r2SCAN meta-GGA predicts that ScRuRhAl (Pmmm) (remark: metallic, and in good metals electrons carry most of the heat) has a ratio of bulk modulus to shear modulus of 2.09, a longitudinal speed of sound of 6.16 km s⁻¹, a transverse sound velocity of 3.33 km s⁻¹, a vm of 3.72 km s⁻¹, a Debye temperature of 452 K and a minimum lattice thermal conductivity κ_min of 1.2 W/m·K.
r2SCAN meta-GGA gives Co3Sn2 (Pnma) a closest Co–Co contact distance of 2.46 angstrom and a nearest-neighbour Co–Sn distance of 2.56 angstrom.